First-principles data

| Formula | Symmetry | Theory | Result |
|---|---|---|---|
| Ti$_{2}$Mn$_{4}$Ge$_{3}$C$_{3}$ | C2/c | r2SCAN | largest local spin moment inside an integration sphere 2.72 μ_B; energy change from the most favourable altermagnetic order to the most favourable competing order -58 meV per magnetic atom |
| C11H9BrN2O2 | P-1 | r2SCAN+rVV10 shifted to the HSE06 gap | optical absorption edge at 1 μm⁻¹ (direct transitions only) 3.93 eV; calculated blueshift of the absorption onset from the bandgap 0.04 eV; optical absorption edge at 10 μm⁻¹ (direct transitions only) 3.96 eV; α$_{dir}$(589 nm) 0.00 per μm; ideal solar cell efficiency for a 0.5 μm thick absorber with direct absorption only 0.1 % |
| W$_{3}$Mo | Immm | r2SCAN | W 5d contribution to N(E$_{F}$) in states per eV per W atom 0.32; Mo 4d contribution to N(E$_{F}$) in states per eV per Mo atom 0.41 |
| Ba$_{4}$Bi$_{3}$ScO$_{12}$ | Im-3m | r2SCAN | reflectivity for light of wavelength 450 nm 14 %; reflectivity for light of wavelength 550 nm 20 %; reflectivity for light of wavelength 633 nm 18 %; reflectivity for light of wavelength 650 nm 18 % |
| Ag$_{2}$Mg$_{2}$AsO$_{6}$ | C2/m | r2SCAN | calculated electronic band gap 0.00 eV |
| Ba$_{2}$ScTiS$_{6}$ | R-3m | r2SCAN | ΔE$_{f}$ -1.94 eV/atom |
| CaInAs | P4/nmm | r2SCAN+rVV10 | Ca 3d contribution to N(E$_{F}$) in states per eV per Ca atom 0.091; In 5s contribution to N(E$_{F}$) in states per eV per In atom 0.059; In 5p contribution to N(E$_{F}$) in states per eV per In atom 0.22; As 4s contribution to N(E$_{F}$) in states per eV per As atom 0.003; As 4p contribution to N(E$_{F}$) in states per eV per As atom 0.45 |
| TaRu$_{3}$ | Pnma | r2SCAN | plasma frequency ω$_{p}$ 3.90 eV; rms band velocity at the Fermi level 3.50 ×10⁵ m/s; ρ$_{0}$ × λ 12.6 ×10⁻¹⁶ Ω m²; lowest free-carrier plasma energy 3.12 eV; largest principal value of ω$_{p}$ 4.66 eV; ρ$_{0λ}$ along the best axis 9.50 ×10⁻¹⁶ Ω m² |